Crystal	Case	Method	Remark	Result
amorphous HfO<sub>2</sub> surface bearing 6.7 OH groups per nm²	reaction acetone → C3H5O* + H* (as an enolate), cell footprint 1.19 nm²	r2SCAN+rVV10	one patch of a glass that a learned potential made	net Bader charge of the reacting Hf atom at the TS 2.74 e; net Bader charge of the reacting C atom at the TS -0.21 e; net Bader charge of the reacting H atom at the TS 0.48 e
bare copper(111)	reaction HfCp2Me2 → HfC11H13* + CH3* (HfCp2Me2 = bis(cyclopentadienyl)dimethylhafnium) at a full inhibitor layer of 3-hexyne (bound by hexyne → C6H9* + ½ H2; 2.7 per nm²), cell footprint 1.48 nm²	r2SCAN+rVV10	a surface atom is drawn up, over an unknown barrier; an unconfirmed saddle	net Bader charge of the reacting Hf atom at the TS 1.98 e; net Bader charge of the reacting C atom at the TS -0.31 e